DFT results

r²SCAN molecular dynamics predicts that the recoil ejection of F from the surface of hydroxylated α-Al2O3(0001), with 15.3 bridging OH per nm², then modified (added HF: 0.7 per nm²) (individual trajectory of fluorine recoiling perpendicularly outward from 3.22 Å below the slab's highest atom, initial kinetic energy 9.583 eV, 2 F–Al bonds to the surface, 0 K, 1.37 nm² cell) has a magnetisation integrated within the F's atomic spheres at t = 5.55 fs of 0.00 μB, a magnetisation integrated within the F's atomic spheres at t = 11.52 fs of 0.00 μB, a magnetisation integrated within the F's atomic spheres at t = 16.9 fs of 0.00 μB, a magnetisation integrated within the F's atomic spheres at t = 23.86 fs of 0.00 μB, a magnetisation integrated within the F's atomic spheres at t = 30.07 fs of 0.00 μB and a magnetisation integrated within the F's atomic spheres at t = 37.98 fs of 0.00 μB.